PBEsol gives the band of the symmetric C-H stretch of CH3 bonded to N (4 modes per cell) at the reacting site after the step O-H* + SiMe2(NMe2)2 → O-SiMe(NMe2)2* + CH4 on hydroxylated α-cristobalite SiO2(101) (single silanols, 4.9 OH/nm²) (1.6 nm² per periodic cell) (remark: such values missed their lab check in r2SCAN+rVV10; the product may have lower forms) an ω_harm (intensity-weighted mean) of 2890 1/cm.